Within r²SCAN with HSE06 band edges, Pd substituting for Al (PdAl) in Al$_{8}$SbAs$_{7}$ (F$\bar{4}$3m, cubic) (an ordered alloy, on the 16e site with 3 As + 1 Sb neighbours at a mean 2.49 Å) (remark: a lower state may be missing; such peaks were too low in GaN) is found to have a photoluminescence peak energy for radiative recombination of a valence-band hole with the defect in charge state -1 of 0.88 eV. Within r²SCAN+rVV10 with HSE06 band edges, Sn substituting for Mg (SnMg) in MgZnSe$_{2}$ (P$\bar{4}$m2, tetragonal) (an ordered alloy) (remark: such peaks were too low in GaN) is found to have a luminescence band maximum for radiative capture of an electron by the defect with charge +2 of 1.03 eV. Gd substituting for Hf (GdHf) in HfZrO$_{4}$ (P2$_{1}$, monoclinic) (an ordered alloy) was studied in r²SCAN with HSE06 band edges + a polaron self-interaction correction (remark: a charge may not be stable; such peaks were too low in GaN; this method missed its lab check on levels), where its luminescence band maximum for radiative capture of an electron by the defect with charge 0 equals 3.85 eV. Within r²SCAN with HSE06 band edges, Fe substituting for Ta (FeTa) in B-Ta$_{2}$O$_{5}$ (remark: a charge may not be stable; such peaks were too low in GaN; this method missed its lab check on levels) is found to have a luminescence band maximum for radiative capture of an electron by the defect with charge -1 of 1.86 eV. Within r²SCAN with HSE06 band edges, N substituting for O (NO) in rhombohedral LaAlO$_{3}$ (remark: such peaks were too low in GaN; this method missed its lab check on levels) is found to have a luminescence band maximum for radiative capture of an electron by the defect with charge 0 of 2.29 eV. Zr substituting for C (ZrC) in Si$_{2}$CN$_{4}$ (Aea2, orthorhombic) was studied in r²SCAN with HSE06 band edges + a polaron self-interaction correction (remark: such peaks were too low in GaN), where its luminescence band maximum for radiative capture of an electron by the defect with charge +1 equals 3.03 eV. Cd on Al's site in Al7BN8 (Cm) (an ordered alloy, on the 4b site with 4 N neighbours at a mean 1.90 Å) was studied in r²SCAN with HSE06 band edges (remark: such peaks were too low in GaN; this method missed its lab check on levels), where its luminescence band maximum for radiative capture of an electron by the defect with charge 0 equals 3.47 eV. Hf substituting for Ga (HfGa) in luzonite Ga$_{3}$AlAs$_{4}$ (an ordered alloy) was studied in r²SCAN with HSE06 band edges (remark: such peaks were too low in GaN; this method missed its lab check on levels), where its photoluminescence peak energy for radiative recombination of a valence-band hole with the defect in charge state 0 equals 1.27 eV. A bismuth atom occupying an aluminum lattice site in GaAl3P4 (P-43m, cubic) (chemically ordered alloy) was studied in r²SCAN with HSE06 band edges (remark: such peaks were too low in GaN), where its photoluminescence peak energy for radiative recombination of a valence-band hole with the defect in charge state 0 equals 1.17 eV. Within r²SCAN+rVV10 with HSE06 band edges, Pt substituting for As (PtAs) in alpha-As$_{2}$Se$_{3}$ (on the 4e site with 3 Se neighbours at a mean 2.42 Å) (remark: such peaks were too low in GaN) is found to have a photoluminescence peak energy for radiative recombination of a valence-band hole with the defect in charge state -1 of 0.76 eV. Ge substituting for Cd (GeCd) in sphalerite-type CdTe was studied in r²SCAN+rVV10 with HSE06 band edges (remark: such peaks were too low in GaN), where its luminescence band maximum for radiative capture of an electron by the defect with charge +1 equals 0.58 eV. C at an interstitial site (C$_{i}$) in ferroelectric LiTaO$_{3}$ (R3c, rhombohedral) was studied in r²SCAN with HSE06 band edges (remark: a lower state may be missing; such peaks were too low in GaN), where its photoluminescence peak energy for radiative recombination of a valence-band hole with the defect in charge state -1 equals 2.96 eV. Pt substituting for Hf (PtHf) in zircon-type HfSiO$_{4}$ was studied in r²SCAN with HSE06 band edges (remark: such peaks were too low in GaN), where its photoluminescence peak energy for radiative recombination of a valence-band hole with the defect in charge state -2 equals 2.94 eV. Mo at an interstitial site (Mo$_{i}$) in MgZn$_{3}$Se$_{4}$ (P$\bar{4}$3m, cubic) (an ordered alloy) was studied in r²SCAN with HSE06 band edges (remark: a lower state may be missing; such peaks were too low in GaN), where its photoluminescence peak energy for radiative recombination of a valence-band hole with the defect in charge state +1 equals 1.14 eV. Within r²SCAN+rVV10 with HSE06 band edges, Ga on Mo's site in 2H-MoTe2 (P63/mmc) (remark: a charge may not be stable; such peaks were too low in GaN; this method missed its lab check on levels) is found to have a photoluminescence peak energy for radiative recombination of a valence-band hole with the defect in charge state -1 of 0.54 eV. Au substituting for B (AuB) in BN (F$\bar{4}$3m, cubic) was studied in r²SCAN with HSE06 band edges (remark: such peaks were too low in GaN), where its photoluminescence peak energy for radiative recombination of a valence-band hole with the defect in charge state -1 equals 2.57 eV. Pd on Zn's site in MgZnO2 (Pmc21) (an ordered alloy) was studied in r²SCAN with HSE06 band edges (remark: such peaks were too low in GaN), where its luminescence band maximum for radiative capture of an electron by the defect with charge +1 equals 1.29 eV. Within r²SCAN with HSE06 band edges, Re substituting for Cu (ReCu) in cuprite (Cu$_{2}$O) (remark: such peaks were too low in GaN) is found to have a photoluminescence peak energy for radiative recombination of a valence-band hole with the defect in charge state 0 of 1.13 eV.